{"compound": "Cu2Zn2O3", "space_group": "C2", "method": "r2SCAN meta-GGA", "density [g/cm³]": 6.05, "energy above competing phases [meV/atom]": 131, "cohesive energy [eV/atom]": 3.78}
{"compound": "CuRu3O12", "space_group": "R3c", "method": "r2SCAN+U", "density [g/cm³]": 3.12, "energy above competing phases [meV/atom]": 63}
{"compound": "Ga2HfTaN5", "space_group": "Pca21", "method": "r2SCAN meta-GGA", "density [g/cm³]": 8.69, "energy above competing phases [meV/atom]": 103, "cohesive energy [eV/atom]": 5.93}
{"compound": "ScZrMnB6", "space_group": "Pbam", "method": "r2SCAN meta-GGA", "density [g/cm³]": 5.09, "energy above competing phases [meV/atom]": 26, "cohesive energy [eV/atom]": 6.37, "states at Fermi level [per eV per atom]": 0.14}
{"compound": "Pt2IrO6", "space_group": "Pmma", "system": "no spin", "method": "r2SCAN meta-GGA", "density [g/cm³]": 11.59, "cohesive energy [eV/atom]": 4.65, "states at Fermi level [per eV per atom]": 0.343}
{"compound": "Li2CuNbS4", "space_group": "I-4", "method": "r2SCAN meta-GGA", "density [g/cm³]": 3.01, "cohesive energy [eV/atom]": 4.27}
{"compound": "CaFe2ScN3", "space_group": "P-4m2", "method": "r2SCAN meta-GGA", "density [g/cm³]": 4.28, "energy above competing phases [meV/atom]": 57, "cohesive energy [eV/atom]": 5.22}
{"compound": "YMg2Pt", "space_group": "Cmcm", "method": "revTPSS", "density [g/cm³]": 6.40, "states at Fermi level [per eV per atom]": 0.57}
{"compound": "CuSn2Bi3", "space_group": "Imm2", "method": "r2SCAN+rVV10", "density [g/cm³]": 7.50, "energy above competing phases [meV/atom]": 172, "cohesive energy [eV/atom]": 2.95, "states at Fermi level [per eV per atom]": 0.16}
{"compound": "CaAgCuCl4", "space_group": "Cm", "method": "r2SCAN meta-GGA", "density [g/cm³]": 3.52, "energy above competing phases [meV/atom]": 79, "cohesive energy [eV/atom]": 3.46}
{"compound": "Mo3C2", "space_group": "Pmn21", "system": "no spin", "method": "r2SCAN meta-GGA", "density [g/cm³]": 8.88, "cohesive energy [eV/atom]": 6.46, "states at Fermi level [per eV per atom]": 0.554}
{"compound": "Ti3S4F", "space_group": "P1", "method": "r2SCAN+rVV10", "density [g/cm³]": 3.58, "energy above competing phases [meV/atom]": 25, "cohesive energy [eV/atom]": 5.47, "states at Fermi level [per eV per atom]": 0.47}
{"compound": "LiScTe2", "space_group": "R-3m", "method": "r2SCAN meta-GGA", "density [g/cm³]": 4.86, "energy above competing phases [meV/atom]": 16, "cohesive energy [eV/atom]": 3.92}
{"compound": "Sr4ScO5", "space_group": "P-3m1", "method": "r2SCAN meta-GGA", "density [g/cm³]": 5.09, "energy above competing phases [meV/atom]": 148, "cohesive energy [eV/atom]": 5.46, "states at Fermi level [per eV per atom]": 0.20}
{"compound": "MgTiTe", "space_group": "P3", "method": "r2SCAN+rVV10", "density [g/cm³]": 3.99, "energy above competing phases [meV/atom]": 151, "cohesive energy [eV/atom]": 3.61, "states at Fermi level [per eV per atom]": 0.27}
{"compound": "SrCoO2F", "space_group": "P21", "method": "r2SCAN+U", "density [g/cm³]": 5.23, "energy above competing phases [meV/atom]": 32}